crystal & symmetry & functional & peak electromechanical coupling k² of the shear thickness mode [%] & max. e31,f (clamped film) [C/m²] & (e$_{31}$,f²/ε)_max [GPa] \\
\hline
tetragonal MgInAlSe$_4$ (magnesium indium aluminum selenide) & I$\bar{4}$ & r²SCAN+rVV10 and r²SCAN & 2.8 & 0.23 & 0.74 \\
monoclinic KTbP$_4$O$_{12}$ & P2$_1$ & DFT (r2SCAN) & 2.0 & 0.37 & 2.1 \\